Calculated properties

Calculations on Bi2CuF12 (bismuth copper fluoride) [P-1] with r2SCAN+rVV10 yield an absolute value of the spin moment μS at the Cu site (SOC included) of 0.80 μ_B and a net spin moment with SOC of 1.00 μB per formula unit.